Ca<sub>2</sub>Al<sub>2</sub>Te<sub>5</sub> [P-3m1], -1.6% biaxial strain in the (0001) plane by HSE03 → calculated band gap 1.01 eV
TaNb<sub>3</sub>As<sub>2</sub>Bi<sub>2</sub> [Cm] by PBEsol → average DOS within approximately ±0.2 eV of the Fermi level 0.285 states/eV per atom
Sn<sub>3</sub>Ge<sub>2</sub> [Cm] by revTPSS → mean atomic volume 23.4 Å³ per atom
TiWAl6 [C2/m] by MACE-MPA-0 (machine-learned potential) → G<sub>H</sub> 95.07 GPa, Young's modulus (Voigt–Reuss–Hill average) 234.8 GPa, ν<sub>H</sub> 0.235, longitudinal wave speed c<sub>L</sub> in a polycrystal 7.074 km s⁻¹, transverse sound velocity v<sub>t</sub> of the polycrystalline aggregate 4.163 km s⁻¹, θ<sub>D</sub> from elastic constants 558.3 K
Lu2PN2 [I4/mmm] by HSE06 → average DOS within approximately ±0.2 eV of the Fermi level 0.325 states/eV per atom
krypton [Fm-3m] by LDA → effective mass of electrons 0.40 mₑ; vs experiment: Kr (solid, Fm-3m): electron mass = 0.5 m_e (from Wannier series of methyl iodide impurity, impurity absorption spectra)
Rb<sub>2</sub>NbBr<sub>2</sub>I<sub>4</sub> [C2/m], +1% uniaxial strain along [100] by PBEsol → average DOS within approximately ±0.2 eV of the Fermi level 0.985 states/eV per atom
CrNb<sub>2</sub>CN<sub>2</sub> [I4/mmm] by PET-OMat-S (machine-learned potential) → G<sub>H</sub> 98.87 GPa, Young's modulus (Voigt–Reuss–Hill average) 258.5 GPa, c<sub>11</sub> 399.3 GPa, c<sub>12</sub> 225.8 GPa, c<sub>13</sub> 120.9 GPa, c<sub>33</sub> 321.0 GPa
Rb<sub>3</sub>NiO<sub>2</sub> [P4<sub>2</sub>/mnm], spins ferromagnetic by PBEsol+U → largest atomic spin magnetic moment 0.996 μB
bilayer nickelate La326, at 2 GPa by BEEF-vdW → average DOS within approximately ±0.4 eV of the Fermi level 0.451 states/eV per atom
C4H8N2O2Se [P-1], at 1.5 GPa by r2SCAN+D3(BJ) → mean atomic volume 8.8 Å³ per atom
TaMn<sub>2</sub>S<sub>6</sub> [C2/m], spins alternating (010) planes by r2SCAN+D3(BJ) → calculated band gap 0.00 eV
Mn<sub>4</sub>Ni<sub>5</sub> [I4/mmm], +3% biaxial strain in the (001) plane by MEAM (force field) (remark: not the ground state) → ΔE vs. the undeformed cell 11.13 meV/atom, average in-plane stress (σ<sub>xx</sub> + σ<sub>yy</sub>)/2 (tensile > 0) 4.931 GPa
Al2GeS [I-42d], at 4 GPa by PBEsol → mean atomic volume 20.8 Å³ per atom
WMo<sub>5</sub> [P-3m1] by PET-OMAD-S (machine-learned potential) → mean atomic volume 15.4 Å³ per atom
Zr<sub>3</sub>Co<sub>4</sub>Si<sub>4</sub> [Immm], -2.4% biaxial strain in the (001) plane by r2SCAN → unit-cell edge length a 3.681 angstrom, b-axis lattice constant 6.272 angstrom, c-axis length 12.85 angstrom, ρ<sub>calc</sub> 6.961 g/cm^3, mean NN distance 2.406 angstrom, d<sub>min</sub>(Si–first shell) 2.286 angstrom
Sr<sub>4</sub>AuZn<sub>3</sub> [Pmm2], -3% biaxial strain in the (001) plane by PBEsol → mean atomic volume 29.0 Å³ per atom
TiCoGe [P-62m] by optB88-vdW → net magnetic moment μ 0.00 μB per atom
NbMo [Pm-3m] by r2SCAN (remark: without LO-TO splitting) → highest Γ-point phonon frequency 256 cm⁻¹
Cs2Li2RhO4 [Immm], +2% biaxial strain in the (001) plane by HSE06 → largest atomic spin magnetic moment 0.617 μB
Y<sub>2</sub>Pt<sub>6</sub>Al [C2/m] by r2SCAN → ΔH<sub>f</sub> -1.17 eV/atom
Ga2AlPAs2 [Imm2], -1% biaxial strain in the (010) plane by SevenNet-0 (machine-learned potential) → ΔE vs. the undeformed cell 1.723 meV/atom, average in-plane stress (σ<sub>xx</sub> + σ<sub>yy</sub>)/2 (tensile > 0) -1.224 GPa
Ba<sub>2</sub>Sr<sub>2</sub>Se<sub>3</sub>Te [Pmmm] by r2SCAN → directional harmonic mean hole mass ⟨1/m<sub>h</sub>*⟩⁻¹ 0.477 mₑ
MnPd2PtNi4 [P4/mmm] by PBEsol → mean atomic volume 12.4 Å³ per atom
TiMo3Si2C6 [P3m1] by PBEsol → mean atomic volume 11.8 Å³ per atom
InV<sub>4</sub>Cu<sub>3</sub>O<sub>12</sub> [Im-3] by mTASK → net magnetic moment μ 0.10 μB per atom
RhCo2 [Fd-3m] by PBEsol → average DOS within approximately ±0.2 eV of the Fermi level 1.210 states/eV per atom, spin polarization near the Fermi level -78.61 %, G<sub>H</sub> 98.32 GPa, Young's modulus (Voigt–Reuss–Hill average) 260.6 GPa, c<sub>11</sub> 364.8 GPa, c<sub>12</sub> 189.8 GPa
C<sub>8</sub>H<sub>4</sub>As<sub>2</sub> [P2<sub>1</sub>/c], at 3 GPa by LDA (remark: doubtful) → average DOS within approximately ±0.4 eV of the Fermi level 0.044 states/eV per atom
La<sub>2</sub>CdPtO<sub>6</sub> [R-3], +2.4% uniaxial strain along [1-100] by evGW@r2SCAN → calculated band gap 4.04 eV
C<sub>5</sub>H<sub>5</sub>BrClN [Pca2<sub>1</sub>] by r2SCAN+D3(BJ) → longest center-to-vertex distance in the H coordination polyhedron 1.083 angstrom
Ir<sub>3</sub>CuAl<sub>4</sub> [P2/m] by r2SCAN → ΔH<sub>f</sub> -0.76 eV/atom
Au<sub>2</sub>C<sub>2</sub>N<sub>2</sub>TeSe [P3m1] by PBEsol → mean atomic volume 25.4 Å³ per atom